formula; case; theory; remark; NQCC C_Q for ²H [MHz]; asymmetry parameter η of the electric field gradient tensor
amorphous GaZnO_x (Ga/Zn = 2/1); "H atom (of a hydroxyl; nearest O at 0.980 and 1.80 Å; its O has Ga at 1.87 Å (which has 5 O), Ga at 1.98 Å (5 O)) at interstitial H (charge +1; as a hydroxyl; nearest metals Ga at 2.4 Å, Zn at 2.5 Å, Ga at 2.6 Å, Ga at 3.0 Å and Ga at 3.1 Å)"; HSE06 on r2SCAN geometries; "such values missed their lab check, which had only other elements; a learned potential made the glass"; 0.244; 0.10
amorphous In-Ga oxide (In:Ga = 1:5); "H atom (neighbours Ga at 1.58 Å (which has 4 O), Ga at 1.74 Å (4 O); nearest O at 2.38 and 2.39 Å) at an O vacancy holding one H (charge -1; as H on metal; the missing O was bonded to 3 Ga; nearest metals Ga at 1.6 Å, Ga at 1.8 Å, Ga at 2.5 Å, Ga at 3.4 Å and Ga at 3.6 Å)"; LAK on r2SCAN geometries; "such values missed their lab check, which had only other elements; a learned potential made the glass; metals trap two of the electrons, and in HSE06 such forms are almost never as stable as charge +1"; 0.116; 0.04